Compound  Space group  System  Theory  Result
CuFe2Ni2Ru  C2, #5  -  DFT-HSE06  mean density of states in a window of roughly ±0.4 eV centred on E_F 0.420 states/eV per atom; spin polarization around the Fermi energy -16.07 %; largest single-site spin moment (m_max) 3.370 μ_B
Au3InPd  C2/c, #15  -  optB88-vdW  mean density of states in a window of roughly ±0.4 eV centred on E_F 0.285 states/eV per atom
GaPd2Sr  R-3m, #166  -  DFT (LDA)  mean density of states in a window of roughly ±0.4 eV centred on E_F 0.406 states/eV per atom
Hf4S4SeTe3  P3m1  La substituting for Hf (next to 3 S and 3 Se), 1 in 12  HSE06+D3(BJ)  mean density of states in a window of roughly ±0.4 eV centred on E_F 0.132 states/eV per atom